First-principles data

compound  space group  case  functional  remark  result
the reaction CH3C(CH)C(CH2)(CH3)O* + O* → CH3C(C)C(CH2)(CH3)O* + OH* on Ru(0001)  -  -  rev-vdW-DF2  -  C-H distance in the transition state (breaking bond) 1.46 Å; H-O distance in the transition state (forming bond) 1.32 Å; magnitude of the transition state's imaginary frequency (rigid slab) 1567 cm-1; net Bader charge on the adsorbate in the transition state -1.79 e; zero-point correction to the forward barrier -0.12 eV
polar orthorhombic (Pca21) HfO2 with Mg on 6.25% of the cation sites and compensating vacancies on 3.12% of the O sites  -  (111)-oriented film at 0% biaxial strain, single Hf30Mg2O62 special quasirandom structure  LDA  not checked against measurements  mean static permittivity (at fixed strain) 20.9; static permittivity normal to the film (at fixed strain) 21.4; mean optical permittivity 5.00; static permittivity along the long axis a (at fixed strain) 18.6; static permittivity along b (at fixed strain) 22.1; static permittivity along the polar axis c (at fixed strain) 22.2
the aqueous cleavage of the In-O bond of In(OH)F(H2O)-OIn(OH)2(H2O) (a cluster model of In2O3) by HF with H3O⁺  -  3 further explicit waters, etchant at 1 mol/L, its parts already together, an alternative to the lowest path found, a path on which the metal first binds the new group  PBE0-D3(BJ)/SMD//B3LYP-D4  this method missed its lab check; the metal has fewer neighbors than in many solids, so may react far more easily than its film; the metal may hold too few waters; ωB97M-V's barriers on metals are below measured ones; forms with a further bridge, which can be much lower, were left out  Gibbs energy barrier at 25 °C (largest rise from the reactants or any minimum reached first) 40.1 kJ/mol
amorphous Al2O3 with 7.2 OH per nm²  -  diethylzinc adsorbed, 1.11 nm² cell  transition-state theory on ωB97M-V//r²SCAN+rVV10  not checked against measurements; one patch of a glass that a learned potential made; the slab has a lower form  Arrhenius activation energy of molecular desorption (250 °C) 1.06 eV; log10 of the rate constant of molecular desorption in s⁻¹ (150 °C) 4.7; log10 of the rate constant of molecular desorption in s⁻¹ (250 °C) 7.1; log10 of the rate constant of molecular desorption in s⁻¹ (350 °C) 8.7; log10 of the rate constant of molecular desorption in s⁻¹ (450 °C) 9.9
aqueous reaction Si(OH)2(CH3)(OSi(OH)3) + H3PO4 → Si(OH)2(CH3)(OP(O)(OH)2) + Si(OH)4  -  1 mol dm⁻³ in pure water, undissociated forms, no explicit solvent  ωB97M-V/C-PCM//B3LYP-D4  checked against only a few measurements  Gibbs energy of reaction at 25 °C 4.9 kJ/mol
Si dangling bond (backed by three C) with added SH near the interface of SiO2 on the polar faces of 4H-SiC  -  4H-SiC(0001) Si-face/SiO2, interface no. 1, 0.8 Å on the semiconductor side  HSE  one site in one model; the site was built around H, so may be tight; a lower structure may be missing; the passivant also bonds to other atoms; not checked against measurements  passivation reaction energy (negative if exothermic) exchanging atoms with orthorhombic S8 and H2 molecules (Fermi level at mid-gap of 4H-SiC) -0.21 eV; passivation reaction energy (negative if exothermic) from H2S, releasing 1/2 H2 (Fermi level at mid-gap of 4H-SiC) 0.22 eV
the intermediate in the aqueous oxidation of the Si-H bond of Si(OSiH3)2(SiH3)-H (a cluster model of silicon's native oxide) by H2O2  -  3 further explicit waters, etchant at 1 mol/L, multistep oxidation; at this point: adduct  ωB97M-V/SMD//B3LYP-D4  -  Si-H Wiberg bond order (bond to the leaving group) 0.85; intrinsic atomic orbital charge on the central Si 1.19 e; intrinsic atomic orbital charge on the leaving H -0.21 e
a Ga dangling bond (backed by three N) near the interface of SiO2 on the polar faces of GaN  -  0.7 Å into the GaN from interface 1, the Ga face, (0001), of GaN against SiO2, total charge 0, reaction: Ga-H + H′2 → Ga-H′ + HH′  r²SCAN + transition-state theory with a kT/h prefactor  one path at one site in one model; an end point may not be fully relaxed; more than one step, with one saddle converged; not checked against measurements  log10 of the zero-point-corrected forward rate per second (at 125 °C) 4.6; log10 of the zero-point-corrected forward rate per second (at 400 °C) 8.2
the reaction CCCC* → 2 C2* on Al/Rh-terminated RhAl(110)  -  -  harmonic transition-state theory on rev-vdW-DF2  this method missed its lab check on barriers  log10 of the forward rate constant in s⁻¹ (200 °C) -0.7; log10 of the forward rate constant in s⁻¹ (300 °C) 1.7; log10 of the forward rate constant in s⁻¹ (400 °C) 3.3; log10 of the backward rate constant in s⁻¹ (300 °C, per site at unit coverages) -2.1
anatase-phase TiO2 with 1 Ti replaced by La and 1 O replaced by Cl in a cell of 8 formula units  -  energetically preferred among the configurations studied, no residual stress, space group No. 8 (Cm), a ≤ b (ideal anatase host axes), monodomain at 0 K with strain held fixed  r²SCAN+rVV10 with PBEsol's Born charges and ε∞  this method missed its lab check; the anatase cell is partly reconstructed; its symmetry isn't settled  permittivity between fields of ±1 MV/cm (along a) 33.8; polarization induced by 1 MV/cm (along a) 2.90 μC/cm²; energy density stored at 1 MV/cm (along a) 1.45 J/cm³
S in place of Co at the CoAl(110) / 3C-SiC(111) (Si-terminated) coincidence interface  -  substituting on the most compressed Co site, one solute atom per 0.90 nm², matched at 8:11 surface cells, rotated by 12.4°, SiC strained by 3.1% and -3.3%  r²SCAN  not checked against measurements; an idealized interface, with no sites tried inside the SiC; the host has moments that may be an artifact; the interface was relaxed in a higher electronic state  segregation energy from a substitutional site in bulk CoAl (negative if bound) -0.78 eV
substitutional Ti on the Ta site in amorphous Ta50Si20N30  -  mean value over the sites sampled  r²SCAN  not checked against measurements; a learned potential made the glass  substitution energy (against bulk Ti and bulk Ta) -0.78 eV
the reaction Al(CH3CH(CH3)O)(C2H5)2* → Al(C2H5)2* + CH3CH(CH3)O* on Al-terminated Al3Ti(110)  -  -  r²SCAN+rVV10//rev-vdW-DF2  the same calculation in rev-vdW-DF2 missed its lab check; only an estimate, as no saddle converged; a reactant or product has no intact minimum  energy of the transition state relative to the gas-phase reactant -1.47 eV
a Si dangling bond (backed by two Ge and one O) near the interface of HfO2/SiO2 on Si0.75Ge0.25(001) strained to Si  -  0.4 Å into the Si0.75Ge0.25 from interface 4, the lower (001) face of Si0.75Ge0.25 against SiO2, total charge 0, reaction: Si• + H2O → Si-OH + H  HISS  one path at one site in one model; the molecule starts bonded to another atom; the released atom ends up bonded, not free; not checked against measurements  energy of the initial state relative to the neutral dangling bond alone and H2O in the gas -1.29 eV
otherwise clean Si(001)-2×1, with one P atom in the nearest like top site that isn't bonded to the site  -  reaction H* + H* → H2(g) (recombinative desorption) at neighbouring atoms of two dimers in one row (Si-H and Si-H), 2.36 nm² cell  r²SCAN+rVV10  a bare dimer is flat rather than buckled in some state  zero-point correction to the activation barrier -0.10 eV; zero-point correction to the reaction energy (to the separated products) -0.16 eV
m-ZrO2  -  iron at the zirconium position (Fe(Zr)), charge -1, spin 5/2, about C1 symmetry, nucleus: O with 3 Zr at 2.14 to 2.30 Å and 1 Fe at 2.17 Å, 2.17 Å from the atom with the most spin  r²SCAN on HSE06 geometries  -  quadrupole coupling eQVzz/h of ¹⁷O -1.20 MHz; net spin on the atom (in its Voronoi cell) 0.082 electrons
SiH4* -> SiH3* + H* on RhSi(011) with the MnP structure, Si-terminated, in the b < a < c setting  -  -  rev-vdW-DF2  this method missed its lab check  activation barrier from the adsorbed reactant 0.09 eV; energy of the transition state relative to the gas-phase reactant -0.33 eV
SrNb4O6  P4/mmm  r2SCAN structure  r²SCAN + Boltzmann transport with a constant mean free path  this method missed its lab check; the mean Hall coefficient's sign depends on the scattering that is assumed; so anisotropic that a polycrystal's value can lie far from the mean; numerically unsure, as it hardly conducts in one direction  ordinary weak-field Hall coefficient at 295 K (negative if electron-like) (field along a) 8.57 ×10⁻¹⁰ m³/C; ordinary weak-field Hall coefficient at 295 K (negative if electron-like) (field along c) -2.88 ×10⁻¹⁰ m³/C; ordinary weak-field Hall coefficient at 295 K (negative if electron-like) (averaged over directions) 4.75 ×10⁻¹⁰ m³/C
interstitial F at the coincidence interface of NiAl(110) with Si-terminated 3C-SiC(111)  -  most stable interstitial site, 1.16 nm² per solute atom, 10:14 coincidence of surface unit cells, 10.9° in-plane rotation, strain in SiC of 1.4% and -0.6%  r²SCAN  not checked against measurements; an idealized interface, with no sites tried inside the SiC  segregation energy from an interstitial site in bulk NiAl (negative if bound) -2.90 eV
Y/Nb co-substituted Pca2₁ HfO2 (Y on 12.5% of cation sites, Nb on 12.5% of cation sites)  -  unstressed, disorder represented by a single Hf24Y4Nb4O64 quasirandom cell  r²SCAN+rVV10  -  mean Born effective charge of Y 4.00 e; mean Born effective charge of Hf 5.25 e; mean Born effective charge of Nb 6.19 e; mean Born effective charge of O -2.61 e
the gas-phase dissociative ionization e⁻ + GeMe2(SiH3) → GeMe2⁺ + SiH3 + 2 e⁻  -  -  PBE0-D3(BJ)//ωB97X-D3(BJ)  not checked against measurements  thermochemical threshold energy at 0 K 9.74 eV
SiCl2SiCl3* → SiCl3* + SiCl2* step on the Si-terminated ZrSi2(021) slab (bulk axes ordered c < a < b)  -  -  harmonic transition-state theory on r²SCAN+rVV10//rev-vdW-DF2  the same calculation in rev-vdW-DF2 missed its lab check on barriers  log10 of the forward rate constant in s⁻¹ (200 °C) 2.8; log10 of the forward rate constant in s⁻¹ (300 °C) 4.5; log10 of the forward rate constant in s⁻¹ (400 °C) 5.7; log10 of the backward rate constant in s⁻¹ (300 °C, per site at unit coverages) -4.0
the gas-phase dissociative ionization e⁻ + Ni(MeCp)H → NiH⁺ + MeCp + 2 e⁻  -  -  ωB97M-V//ωB97X-D3(BJ)  not checked against measurements  thermochemical threshold energy at 0 K 11.23 eV
(010) orthorhombic PtSi surface  Pnma  axes: 5.7 × 3.6 × 6.0 Å  RPBE//rev-vdW-DF2  not checked against measurements  surface energy 1.25 J/m2